{"compound": "rhombohedral Y₃VCo₈", "space_group": "R3m", "method": "GGA-PBE", "heat of formation [eV atom⁻¹]": -0.15}
{"compound": "hexagonal GaB₃N₂P₂", "space_group": "P6̄m2", "method": "r²SCAN+rVV10", "remark": "doubtful: it includes the strain energy of another functional's geometry", "heat of formation [eV atom⁻¹]": 0.06}
{"compound": "trigonal NaTi₃Se₆", "space_group": "P3̄m1", "method": "SevenNet-l3i5 (machine-learned potential)", "remark": "doubtful: it includes the strain energy of another functional's geometry", "heat of formation [eV atom⁻¹]": -1.14}
{"compound": "tetragonal Ni₃Ag₄", "space_group": "I4/mmm", "method": "LDA", "remark": "doubtful: it includes the strain energy of another functional's geometry", "heat of formation [eV atom⁻¹]": 0.18}
{"compound": "Lu2ZnS4", "space_group": "Fd-3m", "method": "GGA-PBE", "heat of formation [eV atom⁻¹]": -1.68}
{"compound": "CoZnTe2", "space_group": "R3m", "method": "GGA-PBEsol", "heat of formation [eV atom⁻¹]": -0.02}
{"compound": "Bi₂SSe₂", "system": "2D sheet", "method": "PET-OMat-S (machine-learned potential)", "heat of formation [eV atom⁻¹]": -0.39}
{"compound": "Hf2Rh3Pt3B2", "space_group": "P4mm", "method": "LDA", "remark": "doubtful: it includes the strain energy of another functional's geometry", "heat of formation [eV atom⁻¹]": -0.64}
{"compound": "cubic Au₄NF", "space_group": "P4̄3m", "method": "PET-MAD-S 1.6 (machine-learned potential)", "heat of formation [eV atom⁻¹]": 0.37}
{"compound": "tetragonal W₂CoNi", "space_group": "P4/mmm", "method": "LDA", "remark": "not the ground state; doubtful", "heat of formation [eV atom⁻¹]": 0.19}
{"compound": "RuCoPtSi6", "space_group": "Cmcm", "method": "GGA-PBE", "heat of formation [eV atom⁻¹]": -0.40}
{"compound": "rhombohedral Ga₇AlP₂As₆", "space_group": "R3", "method": "PET-OMAD-S (machine-learned potential)", "heat of formation [eV atom⁻¹]": -0.22}
{"compound": "monoclinic Cd₂Sn₂GeO₈", "space_group": "C2/m", "method": "MACE-MPA-0 (machine-learned potential)", "heat of formation [eV atom⁻¹]": -1.52}
{"compound": "TaMoC2", "space_group": "P4/mmm", "method": "r²SCAN", "heat of formation [eV atom⁻¹]": -0.31}
{"compound": "orthorhombic SnSi₃O₈", "space_group": "Cmmm", "method": "GGA-PBEsol", "heat of formation [eV atom⁻¹]": -2.43}
{"compound": "CuPt-ordered Ga2AsSb", "space_group": "R3m", "method": "GGA-PBE", "remark": "doubtful: it includes the strain energy of another functional's geometry", "heat of formation [eV atom⁻¹]": -0.22}